DFT results

When the formation of the Ru(CO)3⁺/I⁻ ion pair in electron collisions with free RuI(CO)3 molecules is calculated with r2SCAN-D4//ωB97X-D3(BJ) (remark: not checked against measurements), the 0 K thermochemical limit for the reaction is 7.16 eV.
When the RuBr3⁺ + Cl + 2e⁻ channel in electron ionization of gaseous RuClBr3 is calculated with ωB97M-V//ωB97X-D3(BJ) (remark: not checked against measurements; a ground state's spin is unsure), the 0 K thermochemical limit for the reaction is 11.76 eV.